DFT results

| crystal | symmetry | functional | remark | E_mix (ref. Ca3SeC3 and Ca3SeSi3, both Cmmm) [meV per atom] |
|---|---|---|---|---|
| Ca3SeSiC2 | Cmmm | TPSS | doubtful: it includes the strain energy of another functional's geometry | 295.2 |